Computed values

Q: What does TASK give for Sc2Co3Ga [R-3m, no. 166] (remark: doubtful: a missing or small moment may come from starting with too little spin, or none)?
A: The electronic DOS in a window of about ±0.4 eV centered on the Fermi energy is 1.172 states/eV per atom.

Task: estimate the hybrid DFT (HSE06) result for a neutral Ga-on-Zn antisite defect (Ga_Zn) (4-fold site) in YZn2Ga2 [P4/nmm, no. 129] (30-atom supercell).
Answer: electronic DOS in a window of about ±0.4 eV centered on the Fermi energy 0.199 states/eV per atom